DFT results

compound & functional & VRH shear modulus G [GPa] & isotropic Young's modulus in the Voigt–Reuss–Hill (VRH) scheme [GPa] & total energy with respect to the Pmma structure [meV/atom] \\
\hline
2H-SiGe & PET-MAD-S 1.6 (machine-learned potential) & 48.92 & 122.0 & 23.74 \\